Computed values

At the M06-SX level, monoclinic NiKCl3 in C2/m shows a magnetic moment of 0.40 μB/atom.

According to HSE06+D3(BJ), monoclinic SnTiHf2Te8 in P2/m has a calculated band gap of 0.00 eV.

According to PBEsol, the tetragonal AlCuAgTi(110) surface in P4mm (film thickness 4.0 Å) has a density of states within about 0.2 eV of the Fermi level of 1.064 states/eV per atom.

According to HSE06, the monoclinic Mo5Ti3(010) surface in C2/m (film thickness 11.2 Å) (remark: doubtful: it includes the strain energy of another functional's geometry) has a surface energy of 2.62 J/m2.

According to r2SCAN, Mg substituting for Na (site 1 of 2) in Na2PbCdCl6 in R3 (1 in 8) (remark: doubtful) has a substitution energy of 1.41 eV.

According to HISS, a sheet of PbIn2F4 has a calculated widest gap near the Fermi level of 3.603 eV and a calculated gap between filled and empty levels of 3.603 eV.

At the MACE-MPA-0 (machine-learned potential) level, a Pd-for-In substitution in L12 InAg3 (site fraction 1/8) shows a substitution energy of -0.08 eV.

According to BEEF-vdW, a sheet of monoclinic SnPbS2 in P21/c (number of layers: 3) has an ionization potential of 4.63 eV.

At the r²SCAN-L level, rhombohedral GaAg2Ca4 in R-3m (remark: doubtful: it includes the strain energy of another functional's geometry) shows a formation energy of -0.28 eV/atom.

According to r2SCAN, a S-for-Se substitution in monoclinic AlAgSe2O8 in C2/m (site fraction 1/8) has a lattice constant a of 8.071 Å, a lattice constant b of 5.283 Å, a lattice constant c of 7.245 Å, a mean distance from the doped site to its 4 nearest neighbours of 1.480 Å and a change in volume per atom of -0.836 %.

At the PBE0 level, a Cu-for-Al substitution (next to 3 C) in rhombohedral Al6C3N2 in R-3m (x_Cu = 4.17%) (remark: doubtful) shows a net spin moment of the cell of 0.500 μB and a largest spin moment on one atom of 0.017 μB.

At the SevenNet-l3i5 (machine-learned potential) level, a Nb-for-Mo substitution in cubic Ni5Mo in F-43m (site fraction 1/4) shows a substitution energy of -1.09 eV.